Calculated properties

crystal, space group, theory, elastic constant C11 [GPa], elastic constant C12 [GPa], elastic constant C44 [GPa]
alpha′-Ag3In, Pm-3m, r2SCAN, 98.6, 88.2, 40.8